DFT results

* β-Si3N4(0001) bearing 6.0 NH2 groups and 6.0 NH groups per nm², reaction N-HfCl2(NH2)* + NH3 → N-HfCl(NH2)2* + HCl (co-reactant's ligand exchange; following N-H* + HfCl4 → N-HfCl3* + HCl and then N-HfCl3* + NH3 → N-HfCl2(NH2)* + HCl; the grafted Hf is bonded to one N and three NH2 of the surface), in-plane supercell area 1.50 nm²: r2SCAN+rVV10 r(Hf-N), bond formed, in the product geometry 2.08 Å